Computed values

hexafluorobutadiene adsorbed on bare MgO(100), coverage 0.71 per nm², reacted: split into C4F5 (on Mg and O) and F (on Mg), 1 C-F bond opened by RPBE-D3//r²SCAN+rVV10 (remark: not checked against measurements; other products may be lower) => ΔE_ads, reactive, from the gas phase (exothermic < 0) -2.61 eV
acetic acid adsorbed on bare tetragonal SrTiO3(001), TiO2-ended, coverage 0.83 per nm², reacted: split into C2H3O2 (on Ti) and H (on O), 1 O-H bond opened by HSE06-D3//r²SCAN+rVV10 (remark: the real surface's reconstruction is left out; other products may be lower) => ΔE_ads, reactive, from the gas phase (exothermic < 0) -2.34 eV
acetylacetone (enol) adsorbed on hydroxylated monoclinic ZrO2(001), with 7.5 bridging OH per nm², coverage 0.93 per nm², reacted: split into C5H7O2 (on Zr) and H (on O), 1 O-H bond opened by rev-vdW-DF2//r²SCAN+rVV10 (remark: not checked against measurements; other products may be lower) => ΔE_ads, reactive, from the gas phase (exothermic < 0) -1.06 eV
C₂H₄ on a Ge(100)-(2×1) slab whose dimer atoms each carry one H, coverage 0.78 per nm², reacted: C2H5 (with H from the surface, on Ge) by r²SCAN+rVV10 (remark: not checked against measurements; other products may be lower) => ΔE_ads, reactive, from the gas phase (exothermic < 0) -1.53 eV
C2H4 adsorbed on Si0.5Ge0.5(100), with OH on each dimer's Si and H on its Ge, on alternate sides of the row, coverage 0.82 per nm², reacted: 1 of its C on 1 Si, 1 of its C on 1 Ge, inserted into a surface bond, and in the surface 1 Ge-Si bond opened by rev-vdW-DF2//r²SCAN+rVV10 (remark: not checked against measurements; one random arrangement of the alloy; other products may be lower) => ΔE_ads, reactive, from the gas phase (exothermic < 0) -1.14 eV
SiHCl₃ on GaN(0001) where each top Ga atom carries either OH (three in four) or H₂O (one in four), coverage 0.95 per nm², reacted: split into SiOH2Cl2 (with OH from the surface, unbound) and Cl (on Ga), 1 Si-Cl bond opened by ωB97M-V//r²SCAN+rVV10 (remark: not checked against measurements; the slab has an unscreened polarization field; the surface is metastable, as it has a lower form; other products may be lower) => ΔE_ads, reactive, from the gas phase (exothermic < 0) -1.52 eV
Cu(100) with adsorbed F₂ and no other surface species or termination layer, coverage 0.99 per nm², reacted: split into 2 × F (on Cu), 1 F-F bond opened by RPBE (remark: the same calculation in r2SCAN+rVV10 missed its lab check) => ΔE_ads, reactive, from the gas phase (exothermic < 0) -5.60 eV
H₂O₂ on unpassivated hexagonal La₂O₃(0001), coverage 0.83 per nm², reacted: split into 2 × OH (on La), 1 O-O bond opened by HSE06-D3//r²SCAN+rVV10 (remark: other products may be lower) => ΔE_ads, reactive, from the gas phase (exothermic < 0) -1.73 eV
ZrCl₄ on clean IrO₂(110), coverage 0.83 per nm², reacted: split into ZrCl3 (on Ir and O) and Cl (on Ir), 1 Zr-Cl bond opened by rev-vdW-DF2 (remark: the same calculation in r2SCAN+rVV10 missed its lab check; the thin slab distorts; other products may be lower) => ΔE_ads, reactive, from the gas phase (exothermic < 0) -5.25 eV
TaF₅ adsorbed on the clean m-HfO₂(1̄11) surface, coverage 0.76 per nm², reacted: split into TaF4 (on Hf and O) and F (on Hf), 1 Ta-F bond opened by ωB97M-V//r²SCAN+rVV10 (remark: not checked against measurements; counts from the monomer, though the vapour can be largely dimers; other products may be lower) => ΔE_ads, reactive, from the gas phase (exothermic < 0) -4.11 eV
Pd(111) with adsorbed H₂ and no other surface species or termination layer, coverage 0.95 per nm², reacted: split into 2 × H (on Pd), 1 H-H bond opened by vdW-DF2 (remark: the same calculation in r2SCAN+rVV10 missed its lab check; other products may be lower) => ΔE_ads, reactive, from the gas phase (exothermic < 0) -0.54 eV
GaEt3 adsorbed on chlorinated rutile TiO2(110), with 2.6 terminal Cl and 2.6 bridging Cl per nm², coverage 0.87 per nm², reacted: split into GaC4H10 (on Cl) and C2H5 (on O), 1 Ga-C bond opened by RPBE-D3//r²SCAN+rVV10 (remark: not checked against measurements; depends on the slab's thickness; other products may be lower) => ΔE_ads, reactive, from the gas phase (exothermic < 0) -1.57 eV